crystal & space group & system & functional & remark & result \\
\hline
HBr adsorbed on bare RuO2(110) & - & coverage 0.85 per nm², reacted: split into Br (on Ru) and H (on O), 1 Br-H bond opened & vdW-DF2 & the same calculation in r2SCAN+rVV10 missed its lab check & E_ads for reactive adsorption from the gas phase (negative if exothermic) -1.97 eV \\
reaction Rh(cod)(Cp)* + O* → Rh(cod)* + cyclo[CH(O)CHCHCHCH]* on Rh(211) & - & cod: 1,5-cyclooctadiene & harmonic transition-state theory on rev-vdW-DF2 & this method missed its lab check on barriers; an adsorbate's ring lies on the surface, and has nearly left its metal; only an estimate, as no saddle converged & log10(k_f/s⁻¹) at 200 °C, per site at unit coverages -0.6; log10(k_f/s⁻¹) at 300 °C, per site at unit coverages 1.7; log10(k_f/s⁻¹) at 400 °C, per site at unit coverages 3.3 \\
Pd2Al3 & P-3m1 & isolated 1.05 nm thick (11-20) slab, 5-monolayer film, J ∥ [1-100], 300 K & r²SCAN & not checked against measurements & G_ball/W 6.56 G₀/nm; specific ballistic conductance G_b/A 0.482 ×10¹⁵ S/m²; (G_bal/A)/(G_bal/A)_bulk 0.880; CRTA conductivity divided by the bulk value at identical τ 0.535 \\
amorphous gallium-zinc oxide (1:5 Ga:Zn) & - & Ga atom (bonded to 4 O; 3.16 Å from the defect) at an O vacancy holding one H (charge -1; as H on metal; the missing O was bonded to 1 Ga and 3 Zn; nearest metals Ga at 1.6 Å, Zn at 1.8 Å, Zn at 2.1 Å, Zn at 2.7 Å and Ga at 3.2 Å) & LAK on r²SCAN geometries & such values missed their lab check; a learned potential made the glass; metals trap two of the electrons, and in HSE06 such forms are almost never as stable as charge +1 & ⁷¹Ga quadrupole coupling C_Q (eQV_zz/h) 16.5 MHz \\
aqueous Ge-Si scission with HF2⁻ as the etching species (GeH2(SiH3)-SiH3 cluster for SiGe) & - & 2 additional explicit water molecules, 1 M etchant, direct pathway without adduct formation & r²SCAN-D4/SMD//B3LYP-D4 & this method missed its lab check; ωB97M-V's barriers for Ge and SiGe are far above those from measured etch rates & Δ‡G at 25 °C (greatest increase from the reactants or any preceding local minimum) 153.7 kJ/mol; log10 k (Eyring, per bond, k in s⁻¹, 25 °C, 1 M etchant) -14.1 \\
pristine GaN(10-10) & - & Si atom (in Cl4Si2; bonded to 2 Cl and Si, and to N of the surface; one of 2 alike) of reacted Si2Cl6 (split into Cl4Si2 (on Ga and N) and 2 × Cl (on Ga)), adsorption density 1.01 nm⁻² & r²SCAN ΔSCF on r²SCAN+rVV10 geometries & its lab check passed, but had no case like this; other products may be lower & Si 2p3/2 core ionization energy (relative to the vacuum level of the surface with no adsorbate, calibrated using one experimental peak) 107.48 eV \\
the reaction WBr* → W* + Br* on Si-terminated tetragonal WSi2(112) precovered with 14.5 Si per nm² & - & 1.24 nm² cell & harmonic transition-state theory on r²SCAN+rVV10//rev-vdW-DF2 & the same calculation in rev-vdW-DF2 missed its lab check on clean surfaces' barriers; an adsorbed state may be short-lived; the barrier may be too high, as the path starts above the reactants' lowest state; the search may have missed a lower arrangement of the layer & 300 °C reverse rate constant per site at unit coverages, log10(k/s⁻¹) 4.6 \\
amorphous In-Zn oxide (In:Zn = 1:2) & - & O atom (bonded to 2 In and 2 Zn; 3.36 Å from the defect) at interstitial H (charge -1; as a hydroxyl; nearest metals Zn at 2.5 Å, In at 2.8 Å, Zn at 2.9 Å, Zn at 3.1 Å and In at 3.1 Å) & HSE06 on r²SCAN geometries & such values missed their lab check; a learned potential made the glass; it may ionize in a larger cell; metals trap two of the electrons, and in HSE06 such forms are almost never as stable as charge +1 & ¹⁷O QCC (C_Q) 4.87 MHz \\
Si self-diffusion along the Σ11 (113)[1-10] symmetric tilt grain boundary in diamond-cubic Si & - & charge state q = 0 & HSE & not checked against measurements; not relaxed in its magnetic state & E_vf of Si 3.44 eV \\
a-SiO2 on a-InGaZnO4 & - & O atom (bonded to 3 Si at 1.74 to 1.77 Å; 4.5 Å from the defect's centre; 5.7 Å into the amorphous SiO2 from the interface) at an O vacancy (charge +2; 3.2 Å into the amorphous SiO2 from the interface) in a stack & HSE06 ΔSCF & atoms' shifts narrowly missed their lab check; one small model of the interface; includes a wider rearrangement of the stack; atoms move off their sites; includes this model's interface dipole; not converged with the cell's size & ΔBE(O 1s) vs. the interior mean of defect-free amorphous InGaZnO4 4.78 eV \\
Pd in place of one Ti atom 1.3 Å below the Al-terminated Al3Ti(110) surface & - & - & BEEF-vdW on rescaled rev-vdW-DF2 geometries & the same calculation in rev-vdW-DF2 missed its lab check on pure metals & substitutional formation energy E_form (Pd supplied by solid palladium, Ti removed to solid titanium) 0.14 eV; energy of segregation from the corresponding site 4.0 Å deep to this site (negative if favorable) 0.19 eV \\
Mo_5/m-ZrO2(-111) (clean surface) & - & most stable horizontal arrangement & r²SCAN+rVV10 & - & r_min(Mo-Mo) within the cluster 2.15 Å; d_min(O_surf) 2.05 Å; total Bader charge of the cluster 0.91 e; net Hirshfeld spin moment of the cluster 0.0 Bohr magnetons; metal–support adhesion energy of the whole cluster, with the free cluster held in its adsorbed shape (positive if bound) 8.19 eV \\
amorphous In-Ga-Zn-O (In:Ga:Zn = 5:1:3) & - & O atom (bonded to 3 In and 1 Zn; 2.53 Å from the defect) at an O vacancy holding two H (charge +2; as one H on metal and a hydroxyl; the missing O was bonded to 2 In and 2 Zn; nearest metals In at 1.9 Å, Zn at 2.1 Å, Zn at 2.2 Å, In at 2.6 Å and Zn at 3.7 Å) & r²SCAN & such values missed their lab check; a learned potential made the glass & ¹⁷O QCC (C_Q) -2.05 MHz; asymmetry parameter of the nuclear quadrupole interaction 0.14 \\
gas-phase protolysis TaHCp2Cl2 + HCl → TaCp2Cl3 + H2 & - & - & ωB97X-D3(BJ) & - & reaction entropy change ΔS at 298 K and a pressure of 1 bar -35.6 J/(mol K); ZPE contribution to the enthalpy of reaction -9.7 kJ/mol \\
the reaction IrCp(CO)2* → IrCp(CO)* + CO* on Ir(111) precovered with 1.2 (Cp) per nm² & - & 1.61 nm² cell & harmonic transition-state theory on r²SCAN+rVV10//rev-vdW-DF2 & the same calculation in rev-vdW-DF2 missed its lab check on clean surfaces' barriers; an adsorbate's ring lies on the surface, and has nearly left its metal; may be too fast, as any rise to the separated fragments isn't counted & decadic logarithm of the forward rate coefficient in s⁻¹ at 200 °C 8.8; decadic logarithm of the forward rate coefficient in s⁻¹ at 300 °C 9.6; decadic logarithm of the forward rate coefficient in s⁻¹ at 400 °C 10.1 \\
β-phase Si3N4 (0001) surface with areal densities of 6.0 NH2/nm² and 6.0 NH/nm² & - & band of the Si-N stretch of NH2 bonded to Hf and Si (mixed with the motion of the slab's own bonds; symmetric Si-N stretch of N bonded to Hf and two Si; 5 modes per cell) at the reacting site after the step N-HfCl2(NH2)* + NH3 → N-HfCl(NH2)2* + HCl (earlier: HfCl4 binds at N-H and loses Cl as HCl, then NH3 replaces the grafted group's Cl with NH2, releasing HCl), lateral cell size 1.5 nm² & r²SCAN+rVV10 & not checked against measurements; the product may have lower forms; less sure, as it couples to atoms that were held & infrared intensity I_⊥ (per cell, field perpendicular to the surface plane) 180 km/mol \\
O_i point defect near the interface of a-HfO2 on a-SiO2 & - & a-HfO2, 1.3 Å from interface 1, bonding 3 Hf (charge +1) / 1 Hf + 1 Si (charge -2) & HSE & one site in one model; includes a wider rearrangement of the stack; the defect moves or rebonds away from this site; not converged with the cell's size; its depth differs with its charge; this method missed its lab check & effective correlation energy U_eff at charge state 0 1.76 eV; effective correlation energy U_eff at charge state -1 -1.06 eV \\
Mg and W co-doped wurtzite GaN (12.5% and 4.17% of cation sites, respectively) & - & fully relaxed, single Ga40Mg6W2N48 SQS & r²SCAN & the same calculation in r2SCAN+rVV10 missed its lab check & ε_∞ perpendicular to c 5.55; electronic dielectric constant along [0001] 5.82 \\
wurtzite AlN & P63mc & Ca on Al's site next to interstitial H, charge 0, Cs symmetry, local vibrational mode: the highest of 3, mainly a stretch of N-H & r²SCAN & - & H→D isotope shift of the defect's harmonic vibrational frequency -912.7 1/cm; H/D wavenumber ratio in the harmonic approximation on deuteration of the defect 1.371; Δω_harm (¹⁴N → ¹⁵N at an N site 1.02 Å from the defect H) -6.9 1/cm \\
3C-SiC & - & substitutional Cu impurity at the Si site, 1 × 10^20 defects per cm^3, each with charge -1 and 2 unpaired electrons, no phonon scattering by free carriers & PBEsol (partly with r²SCAN force constants) + T-matrix and Boltzmann transport & the same calculation in r2SCAN missed its lab check on dopants that give free carriers; the defect's scattering is probably a little low; leaves out scattering by the defect's spin or reorientation; may not be converged in the phonon mesh; rough, as its electronic state depends on the k-points; sensitive to a small gap between the defect's levels & κ_L (300 K, defect IFC perturbation only) 114 W/(m K) \\
amorphous gallium-zinc oxide (1:1 Ga:Zn) & - & O atom (bonded to 1 Ga and 2 Zn; 3.81 Å from the defect) at an O vacancy with one H 3.9 Å away (charge -1; as H on metal; the missing O was bonded to 3 Ga; the metals nearest to the vacant site are Ga at 1.3 Å, Ga at 1.5 Å, Zn at 1.8 Å, Zn at 3.2 Å and Zn at 3.3 Å) & r²SCAN & not checked against measurements; a learned potential made the glass; metals trap two of the electrons; without the cell's charged background, about 0.2 eV higher per unit of positive charge; with the core hole its sign may differ & O 1s binding energy shift in the initial-state approximation, relative to the O mean in the pristine film -0.65 eV; O 1s binding energy shift in the initial-state approximation, relative to the same atom without the defect 0.09 eV \\
Si2CN4 & Aea2 & substitutional Rh impurity at the C site & HSE & less sure for a partly filled d or f shell; the carriers may be the host's own; a charge may not be stable; the host's gap may be too narrow & (2-/3-) charge transition level above the VBM 4.73 eV; (2-/3-) charge transition level below the CBM 1.05 eV \\
Ca and Nb co-doped wurtzite GaN (16.7% and 8.33% of cation sites, respectively) & - & zero stress, single Ga36Ca8Nb4N48 SQS, homogeneous polarization switching via the nonpolar h-BN-like phase & r²SCAN+rVV10 & - & average anion displacement relative to the cations 1.255 Å; effective anion charge averaged over the switching path -3.04 e \\
gaseous TaEtCl2 & - & name: dichloro(ethyl)tantalum & binary-encounter-Bethe (BEB) theory on G0W0 levels//ωB97X-D3(BJ) & not checked against measurements; a ground state's spin is unsure & σ_ion (total, electron impact, 8 eV) 0.0880 Å²; σ_ion (total, electron impact, 10 eV) 0.537 Å²; σ_ion (total, electron impact, 12 eV) 1.21 Å²; σ_ion (total, electron impact, 15 eV) 3.65 Å²; σ_ion (total, electron impact, 20 eV) 8.18 Å²; σ_ion (total, electron impact, 30 eV) 13.9 Å² \\